First-principles data

According to HSE06 ΔSCF on r²SCAN geometries, a Zn atom (neighbours O at 1.90, 2.01 and 2.17 Å; H at 1.63 Å; nearest metal Zn at 2.62 Å; 1.63 Å from the defect) at an O vacancy holding two H (charge 0; as two H on metals; the missing O was bonded to 1 Ga and 3 Zn; nearest metals Ga at 1.6 Å, Zn at 2.1 Å, Zn at 2.2 Å, Zn at 3.0 Å and Zn at 3.5 Å) in amorphous Ga-Zn-O with Ga:Zn = 1:5 (remark: not checked against measurements; a learned potential made the glass; includes a lasting rearrangement of the glass) has a core-level Zn 2p binding-energy shift (relative to its element's mean in the defect-free film) of -0.18 eV.